First-principles data

We ran rVV10 on sodium tin bromide (Cmc2₁, #36) and found that its hole effective mass (harmonic mean over directions) is 1.117 mₑ.
We ran r²SCAN on Y$_{3}$ZrN$_{4}$ (No. 65) and found that its bulk resistivity at room temperature is 16.5 uOhm cm.
We ran r²SCAN on ScBi$_{2}$SbS$_{6}$ (No. 1) and found that its average distance d$_{avg}$ from Sb to the 6 nearest atoms is 2.847 Å.
When La$_{3}$Y$_{3}$MgIn$_{2}$Al$_{3}$ (No. 44) is calculated with PET-OMat-S (machine-learned potential), the Hill shear modulus is 27.12 GPa, the modulus of elasticity (Hill average) is 69.14 GPa, the highest Γ-point phonon frequency of the simulation cell is 218.6 cm-1, the formation energy referenced to the F-43m phases of LaYInAl and LaYMgAl is -3.529 meV/atom, the Poisson's ratio (Voigt–Reuss–Hill average) is 0.275 and the longitudinal sound velocity v$_{l}$ (polycrystalline) is 4.101 km s⁻¹.
We ran PBEsol on Hf$_{2}$CSn MAX phase and found that its near-Fermi-level density of states (DOS, window half-width ≈ 0.2 eV) is 0.375 states/eV per atom.
When RhSi2 (Fm-3m) is calculated with WC, the near-Fermi-level density of states (DOS, window half-width ≈ 0.2 eV) is 0.320 states/eV per atom and the mean Fermi speed is 8.572 10⁵ m/s.
We ran TASK on MgSiPAs (No. 24) and found that its theoretical E$_{gap}$ is 2.13 eV.
We ran rVV10 on HfVI$_{6}$ (No. 162) (remark: not the ground state) and found that its formation energy per atom is -1.11 eV per atom.
When HfPtSe$_{3}$Te (No. 156) (-0.75% equibiaxial strain in (0001)) is calculated with HSE06+D3(BJ), the V/N is 22.8 Å³/atom.
When Fe$_{2}$CoGe (No. 123) (-0.5% equibiaxial strain in (100)) is calculated with PET-OMat-S (machine-learned potential), the strain energy is 0.266 meV/atom and the mean in-plane normal stress in the tension-positive convention is -0.719 GPa.
When Sc$_{6}$Ni$_{2}$RuIr$_{3}$ (No. 12) is calculated with r²SCAN, the formation energy per atom is -0.87 eV per atom.
When RuRhAl (No. 63) is calculated with r²SCAN, the V/N is 13.8 Å³/atom.
When In$_{6}$P$_{3}$AsSb$_{2}$ (No. 156) is calculated with HISS, the theoretical minimum direct band gap is 0.231 eV.
When BaSrInAsO$_{6}$ (No. 216) is calculated with PBEsol, the electron effective mass is 0.15 mₑ.
We ran CAM-B3LYP on Sn$_{2}$TiO$_{4}$ (No. 164) and found that its C$_{33}$ is 191.5 GPa, its C$_{44}$ is 31.02 GPa, its Poisson's ratio (Voigt–Reuss–Hill average) is 0.358, its longitudinal sound velocity v$_{l}$ (polycrystalline) is 4.766 km s⁻¹, its polycrystalline shear wave velocity is 2.242 km s⁻¹ and its Debye temperature from elastic constants is 290.8 K.
When Ga$_{2}$Al (No. 12) is calculated with MS0, the V/N is 17.3 Å³/atom.
We ran HSE06 on HfNbNiSi3 (Amm2) and found that its formation energy per atom is -0.49 eV per atom.
We ran optB88-vdW on Cd$_{3}$Hg$_{2}$Zn$_{3}$S$_{8}$ (No. 156) (-3% equibiaxial strain in (0001)) and found that its theoretical E$_{gap}$ is 0.45 eV.
When In$_{3}$Al$_{2}$As$_{4}$Sb (No. 160) is calculated with r2SCAN+SOC (remark: doubtful: it includes the strain energy of another functional's geometry), the formation energy per atom is -0.39 eV per atom.
We ran PET-OMat-S (machine-learned potential) on In2S (Cmcm) (-3% biaxial strain in the (001) plane) and found that its lowest optical phonon frequency at Γ (imaginary shown as negative) is -26.79 cm-1.
We ran PBEsol on Ag$_{3}$SbTe$_{4}$ (No. 12) and found that its near-Fermi-level density of states (DOS, window half-width ≈ 0.4 eV) is 0.423 states/eV per atom.
We ran r²SCAN on CdZn$_{3}$W$_{4}$O$_{16}$ (No. 3) (remark: without LO-TO splitting) and found that its maximum zone-center phonon frequency (no LO-TO splitting) is 901 cm-1.
We ran optB88-vdW on Ba$_{2}$HfPdO$_{6}$ (No. 225) and found that its theoretical E$_{gap}$ is 1.00 eV.
When GeSeS (No. 10) is calculated with r2SCAN+D3(BJ), the lowest optical phonon frequency at Γ (imaginary shown as negative) is 95.69 cm-1.